First-principles data

Task: estimate the DFT (PBEsol) result for B5AlN4As2 (space group P3m1, No. 156).
Answer: volume 9.1 Å³ per atom

Task: estimate the rVV10 result for SnZr2Se3Te3 (space group P3m1, No. 156).
Answer: shear modulus (Hill average) 13.39 GPa, Young's modulus (Hill average) 34.97 GPa, elastic constant C11 76.12 GPa, elastic constant C12 23.81 GPa, elastic constant C13 12.19 GPa and elastic constant C33 39.51 GPa